First-principles data

Crystal; Space group; Case; observed; Theory; Remark; Result
tetragonal Cu2MgSiS4; I-42m; -; Cu2MgSiS4 (orthorhombic, Pmn21): band gap 3.2 eV; r2SCAN+rVV10; -; calculated band gap 2.13 eV
BaZr(AsO4)2; C2/m; (201) surface; -; r2SCAN+rVV10; -; surface energy 0.72 J/m²
triclinic ordered CuIn0.5Al0.5Se1.5S0.5; P1; -; -; AMSET without the carriers' screening of phonons (r2SCAN's bands fitted to HSE06's, with spin-orbit coupling); -; "share of polar phonons in the pure crystal's scattering of holes at 600 K 96 %; ratio of the best axis's peak power factor with holes at 600 K by AMSET to the worst axis's at that doping 1.1; peak power factor with holes at 600 K by AMSET along the best axis 22.8 μW/(cm K²); conductivity with 10¹⁹ holes per cm³ at 600 K by AMSET 20 S/cm; mobility with 10¹⁹ holes per cm³ at 600 K by AMSET 13 cm²/(V s)"
Ho2Ir2Zn; Immm; -; -; r2SCAN; 4f moments left out; net moment 0.00 μB per atom